| Compound | Case | Method | Remark | Φ_(surface+adsorbate) [eV] |
|---|---|---|---|---|
| bare Ta(110) | reacted Si2H6 (split into H2Si2 (on Ta) and 4 × H (on Ta)), coverage 0.81 per nm² | r²SCAN on r²SCAN+rVV10 geometries | other products may be lower | 4.76 |
| bare cubic TaN(100), distorted | intact adsorbed NMe3, coverage 0.65 per nm² | r²SCAN on r²SCAN+rVV10 geometries | the thin slab distorts; the surface is metastable, as it has a lower form | 2.66 |
| bare TiSi2 (001) substrate (C54 phase) | reacted TiCp(NMe2)3 (split into C6H18N3Ti (on Si and Ti) and C5H5 (on Ti)), coverage 0.64 per nm² | r²SCAN on r²SCAN+rVV10 geometries | the thin slab distorts; the surface is metastable, as it has a lower form; other products may be lower | 3.19 |
| adsorbate-free Cu(100) | reacted W(CO)6 (split into C5O5W (on Cu) and CO (on Cu)), coverage 0.99 per nm² | r²SCAN on r²SCAN+rVV10 geometries | other products may be lower | 5.18 |
| W(110), with half a layer of O in threefold hollows (2×1) | adsorbed product of the step H2O → OH* + H* (H2O dissociates at a bond to H), coverage 0.88 per nm² | r²SCAN on r²SCAN+rVV10 geometries | the product may have lower forms | 4.79 |
| adsorbate-free Al(111) | adsorbed product of the step SiH3* → SiH2* + H* (earlier: SiH4 dissociates at its bond to H), coverage 0.91 per nm² | r²SCAN on r²SCAN+rVV10 geometries | the product may have lower forms | 4.42 |
| bare Co(0001) | intact adsorbed butanal, coverage 1.19 per nm² | r²SCAN on r²SCAN+rVV10 geometries | - | 4.14 |
| bare Rh(111) | reacted SiHCl3 (split into Cl2Si (on Rh), H (on Rh) and Cl (on Rh)), coverage 1.01 per nm² | r²SCAN on r²SCAN+rVV10 geometries | other products may be lower | 5.24 |
| TiN(111) slab capped by a complete O plane in place of the next N plane, with one O–H bond per three capping O atoms | adsorbed product of the step O-H* + InMe3 → O-InMe2* + CH4, coverage 1.08 per nm² | r²SCAN on r²SCAN+rVV10 geometries | an idealized termination; the product may have lower forms | 3.55 |
| bare Mo(110) | intact adsorbed HNEtMe, coverage 0.89 per nm² | r²SCAN on r²SCAN+rVV10 geometries | - | 3.64 |